DFT results

| formula | symmetry | case | theory | result |
|---|---|---|---|---|
| ThCuTlSe$_{3}$ | Cmcm | H interstitial | r²SCAN+rVV10 with HSE06 band edges | unpaired-electron count n$_{unp}$ at a net charge of +1 0.00; unpaired-electron count n$_{unp}$ at a net charge of 0 1; unpaired-electron count n$_{unp}$ at a net charge of -1 0.00 |
| ZnSe | F-43m | N migration by the vacancy mechanism, zinc-blende, on Se's site, paired with a vacancy of Se, charge +1 | hybrid DFT (HSE06) | barrier to long-range migration in three dimensions 2.72 eV; highest saddle-point energy for solute jumps 2.72 eV |
| ordered Cd$_{0.25}$Zn$_{0.75}$S | P$\bar{4}$3m | neutral Zn vacancy, μ_Zn at the Zn-rich limit | DFT (r2SCAN) | formation energy 4.6 eV |
| ordered K$_{0.75}$Li$_{0.25}$Si | Pnma | (001) facet, top layer 2 K, then KSi | DFT (r2SCAN) | empty surface state depth below E$_{C}$ 0.23 eV; tensile surface stress τ averaged over in-plane directions 0.4 N/m |